LDA (VWN) run on Sc₅Pt₄Li (P4/mmm, #123) finished: density of states within about 0.2 eV of the Fermi level = 0.738 states/eV per atom
HSE12s run on Ca2Ag2GaSn3 (Cm), at 0.5 GPa finished: density of states within about 0.2 eV of the Fermi level = 0.320 states/eV per atom
HSE06 run on LaNiAs₂ (P4/nmm, #129), (001)-plane biaxial strain: +1% finished: density of states within about 0.2 eV of the Fermi level = 0.384 states/eV per atom, energy relative to the unstrained cell = 1.924 meV/atom, mean in-plane stress, positive in tension = 1.580 GPa
AM05 run on IrCu₂Al₄ (Cmmm, #65), under 1.5 GPa finished: density of states within about 0.2 eV of the Fermi level = 0.246 states/eV per atom
r2SCAN+rVV10 run on Zr₂CoZn (P4/mmm, #123) (remark: not the ground state; doubtful) finished: density of states within about 0.2 eV of the Fermi level = 0.716 states/eV per atom, mean Fermi velocity = 3.279 10⁵ m/s
BEEF-vdW run on Pt2Mo-type VNi2 (Immm) finished: density of states within about 0.2 eV of the Fermi level = 0.930 states/eV per atom, mean Fermi velocity = 3.282 10⁵ m/s
vdW-DF3-opt2 run on La₂Pd₄Pt₂In (C2/m, #12) finished: density of states within about 0.2 eV of the Fermi level = 0.415 states/eV per atom
r2SCAN run on YFeIn₅ (P4/mmm, #123) (remark: not the ground state) finished: density of states within about 0.2 eV of the Fermi level = 0.523 states/eV per atom, spin polarisation near the Fermi level = -19.54 %, largest spin moment on one atom = 2.374 μB
LDA (VWN) run on cubic SrTaO₃, (110)-plane biaxial strain: +1.5% finished: density of states within about 0.2 eV of the Fermi level = 0.233 states/eV per atom
AM05 run on Nb₂Mo₂AgCu₃ (P4mm, #99), (001)-plane biaxial strain: +1.6% finished: density of states within about 0.2 eV of the Fermi level = 0.778 states/eV per atom
WC run on Mg2Au2Ga (Immm) finished: density of states within about 0.2 eV of the Fermi level = 0.280 states/eV per atom
MS-PBEl run on MgTiAg4 (Cmmm) finished: density of states within about 0.2 eV of the Fermi level = 0.426 states/eV per atom
PBEsol run on CaInSb (P6₃/mmc, #194), under 2 GPa finished: density of states within about 0.2 eV of the Fermi level = 0.521 states/eV per atom
PBEsol run on CaLaIrCo (Amm2, #38) finished: density of states within about 0.2 eV of the Fermi level = 0.760 states/eV per atom, mean Fermi velocity = 2.388 10⁵ m/s, spin polarisation near the Fermi level = -31.09 %, largest spin moment on one atom = 0.633 μB
optPBE-vdW run on HgTe (mercuric telluride) (P6₃/mmc, #194), under 2 GPa finished: density of states within about 0.2 eV of the Fermi level = 0.575 states/eV per atom, mean Fermi velocity = 3.152 10⁵ m/s
HSE06 run on Sc₄BSb₂ (I4/mmm, #139), (100)-plane biaxial strain: -3% finished: density of states within about 0.2 eV of the Fermi level = 0.484 states/eV per atom
WC run on InYSe₂ (C2/c, #15), in the InBiSe₂ lattice finished: density of states within about 0.2 eV of the Fermi level = 0.329 states/eV per atom
PBEsol run on La₂CoCuGe₂ (P-6m2, #187) finished: density of states within about 0.2 eV of the Fermi level = 0.919 states/eV per atom
r2SCAN run on HfTiCoIn (P4mm, #99), -1% [110] uniaxial strain finished: density of states within about 0.2 eV of the Fermi level = 0.796 states/eV per atom, mean Fermi velocity = 2.657 10⁵ m/s, spin polarisation near the Fermi level = 5.02 %, largest spin moment on one atom = 1.230 μB
r2SCAN run on Ga₃PAs₂ (Immm, #71), in the In₃PAs₂ lattice finished: density of states within about 0.2 eV of the Fermi level = 0.603 states/eV per atom
HSE12 run on δ-Al3Ni2 (P-3m1), +0.75% shear strain between [1-100] and [0001] finished: density of states within about 0.2 eV of the Fermi level = 0.185 states/eV per atom
PBEsol run on Ge₄SOTe₂ (Fmm2, #42) finished: density of states within about 0.2 eV of the Fermi level = 0.025 states/eV per atom
rVV10 run on ZnCoSe2 (P-4m2) (remark: not the ground state) finished: density of states within about 0.2 eV of the Fermi level = 0.587 states/eV per atom, mean Fermi velocity = 2.494 10⁵ m/s, spin polarisation near the Fermi level = -3.83 %, shear modulus (Hill average) = 13.49 GPa, Young's modulus (Hill average) = 34.47 GPa, elastic constant C11 = 65.92 GPa
HSE12s run on ZrVCu₂Ga₄ (P4mm, #99), -3% [100] uniaxial strain finished: density of states within about 0.2 eV of the Fermi level = 0.433 states/eV per atom
SCAN run on TiPd (P4/mmm, #123) finished: density of states within about 0.2 eV of the Fermi level = 1.223 states/eV per atom, mean Fermi velocity = 3.659 10⁵ m/s
PBEsol run on MnIrCoSn (F-43m, #216), +2% [110] uniaxial strain finished: density of states within about 0.2 eV of the Fermi level = 0.274 states/eV per atom, mean Fermi velocity = 5.934 10⁵ m/s, spin polarisation near the Fermi level = 86.81 %, largest spin moment on one atom = 3.414 μB, energy relative to the unstrained cell = 3.228 meV/atom, uniaxial stress, positive in tension = 3.746 GPa
HSE06 run on Pd3Au2Sn3 (R-3m) (remark: doubtful) finished: density of states within about 0.2 eV of the Fermi level = 0.326 states/eV per atom
r2SCAN-L run on ZrTiSe3Te (Cm) finished: density of states within about 0.2 eV of the Fermi level = 0.198 states/eV per atom
r2SCAN run on Y₄HfRh₅ (P4/mmm, #123), +1.5% [001] uniaxial strain finished: density of states within about 0.2 eV of the Fermi level = 0.454 states/eV per atom, uniaxial stress, positive in tension = 2.603 GPa
vdW-DF-cx run on CsCl-type cadmium(II) oxide, under 3 GPa finished: density of states within about 0.2 eV of the Fermi level = 0.273 states/eV per atom, mean Fermi velocity = 1.615 10⁵ m/s
HSE06 run on Lu₂O (P-3m1, #164) finished: density of states within about 0.2 eV of the Fermi level = 0.701 states/eV per atom, mean Fermi velocity = 4.406 10⁵ m/s
r2SCAN run on CrFe₅Al₂ (I4/mmm, #139), -1.2% [001] uniaxial strain (remark: doubtful: it relaxed to a cell whose proportions differ from the given one's by over 8%) finished: density of states within about 0.2 eV of the Fermi level = 0.549 states/eV per atom, spin polarisation near the Fermi level = 1.60 %, largest spin moment on one atom = 2.735 μB, orbital moment of the most magnetic element = 0.050 μB, energy relative to the unstrained cell = 0.167 meV/atom, uniaxial stress, positive in tension = -1.027 GPa